We ran G0W0@ωB97X-D3(BJ)//ωB97X-D3(BJ) on gaseous Ir(hfac)(C2H4) (name: (ethylene)(hexafluoroacetylacetonato)iridium) (remark: not checked against measurements) and found that its binding energy of occupied level 31 (counted from the highest, with levels of like energy grouped) is 33.1 eV, its binding energy of occupied level 32 (counted from the highest, with levels of like energy grouped) is 38.4 eV and its binding energy of occupied level 34 (counted from the highest, with levels of like energy grouped) is 41.1 eV.
We ran G0W0@ωB97X-D3(BJ)//ωB97X-D3(BJ) on gaseous CoCl2(thf) (name: dichloro(tetrahydrofuran)cobalt) (remark: not checked against measurements) and found that its binding energy of occupied level 31 (counted from the highest, with levels of like energy grouped) is 18.2 eV, its binding energy of occupied level 32 (counted from the highest, with levels of like energy grouped) is 18.4 eV, its binding energy of occupied level 33 (counted from the highest, with levels of like energy grouped) is 20.9 eV, its binding energy of occupied level 34 (counted from the highest, with levels of like energy grouped) is 20.9 eV, its binding energy of occupied level 35 (counted from the highest, with levels of like energy grouped) is 23.6 eV and its binding energy of occupied level 36 (counted from the highest, with levels of like energy grouped) is 24.9 eV.
We ran G0W0@ωB97X-D3(BJ)//ωB97X-D3(BJ) on gaseous Mo(EtCp)(NO) (name: (ethylcyclopentadienyl)(nitrosyl)molybdenum) (remark: not checked against measurements; a ground state's spin is unsure) and found that its binding energy of occupied level 31 (counted from the highest, with levels of like energy grouped) is 27.2 eV and its binding energy of occupied level 32 (counted from the highest, with levels of like energy grouped) is 33.1 eV.